monoclinic BaFeO3 (space group C2/m, No. 12); r2SCAN+U; ρ: 5.96 g/cm^3; formation energy with respect to competing phases: 87 meV per atom; vs measured: BaFeO3 (perovskite type): density = 6.303 g/cm³ (X-ray cell volume)
WNi3 (space group P63/mmc); DFT (r2SCAN); ρ: 12.85 g/cm^3; formation energy with respect to competing phases: 78 meV per atom; energy of cohesion: 5.47 eV atom⁻¹; electronic density of states at the Fermi level N(E_F): 0.81 per eV per atom
ReSeI (space group I-4m2); optB86b-vdW; ρ: 9.04 g/cm^3; formation energy with respect to competing phases: 357 meV per atom
cubic CsKCoF6 (space group F-43m, No. 216); DFT (r2SCAN); ρ: 3.62 g/cm^3; formation energy with respect to competing phases: 25 meV per atom; energy of cohesion: 3.83 eV atom⁻¹
orthorhombic ScWO4 (space group Pnc2, No. 30); r2SCAN+U; ρ: 7.05 g/cm^3; formation energy with respect to competing phases: 23 meV per atom
chalcostibite-type CuSbSe2; r2SCAN+D4; ρ: 6.06 g/cm^3; formation energy with respect to competing phases: 85 meV per atom
tetragonal SrPtSi3 (space group I4mm, No. 107); DFT (r2SCAN); ρ: 6.59 g/cm^3; formation energy with respect to competing phases: -22 meV per atom; energy of cohesion: 4.99 eV atom⁻¹; electronic density of states at the Fermi level N(E_F): 0.30 per eV per atom
tetragonal Th2NiBi2F2 (space group P-4m2, No. 115); DFT (r2SCAN); ρ: 11.02 g/cm^3; formation energy with respect to competing phases: 230 meV per atom; energy of cohesion: 5.10 eV atom⁻¹; electronic density of states at the Fermi level N(E_F): 0.05 per eV per atom
monoclinic CuNbO3 (space group C2/m, No. 12); DFT (r2SCAN); ρ: 4.93 g/cm^3; formation energy with respect to competing phases: 30 meV per atom; energy of cohesion: 5.91 eV atom⁻¹
Lu2MgPt3 (space group P63/mmc), no spin; DFT (r2SCAN); ρ: 14.53 g/cm^3; energy of cohesion: 5.69 eV atom⁻¹; electronic density of states at the Fermi level N(E_F): 0.41 per eV per atom
hexagonal LaHgCd (space group P6_3/mmc, No. 194); DFT (PBEsol); ρ: 9.93 g/cm^3; electronic density of states at the Fermi level N(E_F): 0.73 per eV per atom
triclinic CaHfSiO5 (space group P-1, No. 2); DFT (PBE); ρ: 5.20 g/cm^3; formation energy with respect to competing phases: 7 meV per atom; energy of cohesion: 6.74 eV atom⁻¹
cubic perovskite RbHgF3 (space group Pm-3m, No. 221); DFT (r2SCAN); ρ: 6.09 g/cm^3; formation energy with respect to competing phases: 11 meV per atom; energy of cohesion: 2.93 eV atom⁻¹
orthorhombic TaIrBe (space group Pnma, No. 62); DFT (PBE); ρ: 14.97 g/cm^3; formation energy with respect to competing phases: 139 meV per atom; energy of cohesion: 6.83 eV atom⁻¹; electronic density of states at the Fermi level N(E_F): 0.51 per eV per atom
monoclinic Pb2PtI6 (space group C2/m, No. 12); r2SCAN+rVV10; ρ: 6.09 g/cm^3; formation energy with respect to competing phases: 91 meV per atom; energy of cohesion: 2.79 eV atom⁻¹
tetragonal Rb2MnBrCl4 (space group P4/mmm, No. 123); r2SCAN+U+rVV10; ρ: 2.96 g/cm^3; formation energy with respect to competing phases: 66 meV per atom
orthorhombic Cs3Er2Sb3 (space group Pmmn, No. 59); DFT (r2SCAN); ρ: 5.15 g/cm^3
monoclinic Ho2NBr3 (space group C2/m, No. 12); optB86b-vdW; ρ: 6.47 g/cm^3; formation energy with respect to competing phases: -11 meV per atom
tetragonal NaTlSe2 (space group I-42d, No. 122), no spin; DFT (PBE); ρ: 4.78 g/cm^3; energy of cohesion: 2.65 eV atom⁻¹
LaMn2Si2 (space group I4/mmm); DFT (r2SCAN); ρ: 5.48 g/cm^3; energy of cohesion: 4.58 eV atom⁻¹; electronic density of states at the Fermi level N(E_F): 0.58 per eV per atom
orthorhombic Sc2Au (space group Pnma, No. 62); DFT (r2SCAN); ρ: 7.47 g/cm^3; energy of cohesion: 4.54 eV atom⁻¹; electronic density of states at the Fermi level N(E_F): 0.57 per eV per atom
triclinic Ag3F13 (space group P1, No. 1); DFT (PBE); ρ: 3.33 g/cm^3; formation energy with respect to competing phases: 45 meV per atom; energy of cohesion: 2.14 eV atom⁻¹
hexagonal K3NdIr2O9 (space group P6_3/mmc, No. 194); DFT (r2SCAN); ρ: 5.64 g/cm^3
rhombohedral VCrFeSb3 (space group R3c, No. 161); DFT (r2SCAN); ρ: 7.00 g/cm^3; energy of cohesion: 3.47 eV atom⁻¹; electronic density of states at the Fermi level N(E_F): 0.36 per eV per atom